Calculated properties

CCSD(T)//ωB97X-D3(BJ) predicts that the gas-phase dissociation AlMe2(CH2Ph) → AlMe(CH2Ph) + CH3 (remark: not checked against measurements) has a bond dissociation energy at 0 K of 3.54 eV.

PBEsol ΔSCF on r2SCAN+rVV10 geometries predicts that a Cl atom (bonded to Sn, and to Ti of the surface; one of 4 alike) of intact adsorbed SnCl4 on clean TiN(100) (coverage = 0.86/nm2) (remark: its lab check passed, but had no case like this) has a Cl 2p3/2 binding energy (referenced to the Fermi level, calibrated to one measured line) of 198.86 eV.